{"formula": "ruthenium at the Σ5 [001](210) symmetrical tilt grain boundary in fcc copper", "case": "substituting for Cu, 3.5 solute atoms per nm²", "xc": "DFT-LDA", "remark": "the functionals differ on the solute's moment", "magnetic moment at the Ru solute site [μB]": 0.00}